SnAsSe$_3$ (space group R3m, rhombohedral)
functional: N12
remark: doubtful: it includes the strain energy of another functional's geometry
formation energy from the elements: -0.2 eV atom⁻¹

NbSn$_2$PtSe$_8$ (space group P2/m, monoclinic)
functional: SCAN+rVV10
formation energy from the elements: -0.5 eV atom⁻¹